DFT results

Al2O2Se in I4/mmm was studied in DFT-LDA, where its formation energy equals -2.15 eV per atom.

Rh2Au2CSe in P4mm, #99 was studied in rev-vdW-DF2, where its formation energy equals 0.66 eV per atom.